First-principles data

HSE06+SOC gives the MgTe–CdTe heterointerface on a (001) CdTe substrate an electron barrier from the first layer into the second of -1.01 eV, a hole barrier from the first layer into the second of -0.663 eV, a calculated first layer's gap of 2.93 eV and a calculated second layer's gap of 1.27 eV.